r²SCAN+rVV10 run on polar orthorhombic (Pca21) Hf0.5Zr0.5O2 with Sn on 6.25% of the cation sites, (111) film at 0% biaxial strain, one quasi-random Hf15Zr15Sn2O64 cell finished: average Born effective charge of Sn = 4.58 e, average Born effective charge of Hf = 5.23 e, average Born effective charge of Zr = 5.32 e, average Born effective charge of O = -2.62 e
r²SCAN+rVV10 run on HfO2 (Pca2₁) doped with Sn at 6.25% of the cation sublattice, (111) film, 0% biaxial strain, one Hf30Sn2O64 SQS finished: average Born effective charge of Sn = 4.55 e, average Born effective charge of Hf = 5.19 e, average Born effective charge of O = -2.58 e
r²SCAN+rVV10 run on tetragonal (P42/nmc) HfO2 with Sn on 3.12% of the cation sites and uncompensated vacancies on 1.56% of the O sites, stress-free, one quasi-random Hf31SnO63 cell (remark: the cell is held, and may deform if free) finished: average Born effective charge of Sn = 3.15 e, average Born effective charge of Hf = 5.27 e, average Born effective charge of O = -2.64 e
r²SCAN+rVV10 run on HfO2 (Pca2₁) doped with Sn at 6.25% of the cation sublattice, fully relaxed, single Hf30Sn2O64 SQS finished: average Born effective charge of Sn = 4.55 e, average Born effective charge of Hf = 5.19 e, average Born effective charge of O = -2.58 e
r²SCAN+rVV10 run on P42/nmc-phase HfO2 with 6.25% Sn cation substitution and uncompensated vacancies on 1.56% of the O sites, fully relaxed, single Hf30Sn2O63 SQS (remark: the tetragonal cell is distorted, and is tetragonal only on average) finished: average Born effective charge of Sn = 3.79 e, average Born effective charge of Hf = 5.24 e, average Born effective charge of O = -2.62 e
r²SCAN+rVV10 run on Hf0.5Zr0.5O2, tetragonal, S.G. P42/nmc, 37.5% of cation sites occupied by Sn, fully relaxed, single Sn12Hf10Zr10O64 SQS (remark: the tetragonal cell is distorted, and is tetragonal only on average; the cell is held, and may deform if free) finished: average Born effective charge of Sn = 4.38 e, average Born effective charge of Hf = 5.21 e, average Born effective charge of Zr = 5.29 e, average Born effective charge of O = -2.46 e
r²SCAN+rVV10 run on Hf0.5Zr0.5O2, tetragonal, S.G. P42/nmc, 6.25% of cation sites occupied by Sn, fully relaxed, single Hf15Zr15Sn2O64 SQS finished: average Born effective charge of Sn = 4.40 e, average Born effective charge of Hf = 5.29 e, average Born effective charge of Zr = 5.39 e, average Born effective charge of O = -2.64 e
r²SCAN+rVV10 run on monoclinic (P21/c) HfO2 with Sn on 37.5% of the cation sites, stress-free, one quasi-random Hf20Sn12O64 cell (remark: the monoclinic phase is strongly distorted) finished: average Born effective charge of Sn = 4.39 e, average Born effective charge of Hf = 5.18 e, average Born effective charge of O = -2.44 e
r²SCAN+rVV10 run on ZrO2, tetragonal, S.G. P42/nmc, 18.8% of cation sites occupied by Sn, fully relaxed, single Zr26Sn6O64 SQS finished: average Born effective charge of Sn = 4.43 e, average Born effective charge of Zr = 5.38 e, average Born effective charge of O = -2.60 e